According to PBE0-D3(BJ)/SMD//B3LYP-D4, the aqueous MoO<sub>2</sub>(OH)-OMoO<sub>2</sub>OH + HF reaction (Mo–O cleavage, MoO<sub>3</sub> cluster model) (1 M etchant, 6 more waters treated explicitly, bond from the metal to the incoming group forms first) (remark: this method missed its lab check; includes the metal's uptake of water; the metal may hold too few waters; forms with a further bridge, which can be much lower, were left out) has a ΔG<sub>RC</sub> relative to isolated reactants (T = 25 °C) of 22.0 kJ/mol, a first transition-state free energy with respect to infinitely separated reactants (molybdenum–fluorine bond formation and hydrogen transfer, 25 °C) of 24.3 kJ/mol, a relative free energy ΔG of IM1 at 25 °C (bond still intact, new ligand other than water at the metal centre, separated reactants taken as zero) of -3.7 kJ/mol, a relative Gibbs energy of TS2 (hydrogen transfer, 25 °C, separated reactants as zero) of 3.1 kJ/mol, a Gibbs free energy change at 25 °C from the separated reactants to the second intermediate, with the bond intact and a new non-water ligand on the metal center of 18.3 kJ/mol and a Gibbs free energy of TS3 (Mo-O bond cleavage) relative to the separated reactants at 25 °C of 31.8 kJ/mol. According to PBE0-D3(BJ)/SMD//B3LYP-D4, the aqueous In–N oxidation reaction between Br<sub>2</sub> and the InCl<sub>2</sub>(H<sub>2</sub>O)–NH<sub>2</sub> molecular cluster model of InN (reactants plus 3 explicit H2O, etchant conc. 1 M, multistep oxidative route) (remark: this method missed its lab check; includes the metal's uptake of water; the metal may hold too few waters) has a ΔG<sub>RC</sub> relative to isolated reactants (T = 25 °C) of 17.3 kJ/mol, a relative free energy of intermediate 1 from the separated reactants, bond intact and no new group except water on the metal, 25 °C of 2.8 kJ/mol, a ΔG<sub>rel</sub> of the 2nd intermediate vs. free reactants (intact bond, cleaved oxidant, only water or nothing newly bound to the metal), 25 °C of -11.8 kJ/mol, a Gibbs free energy of TS3 (In-Br bond formation) relative to the separated reactants at 25 °C of 9.6 kJ/mol, a Gibbs energy of the third intermediate relative to the separated reactants (with the bond whole and a new group other than water on the metal after the oxidant has split, 25 °C) of -21.1 kJ/mol and a Gibbs free energy change at 25 °C on going from the separated reactants to transition state 4 (breaking of the In-N bond) of 6.3 kJ/mol.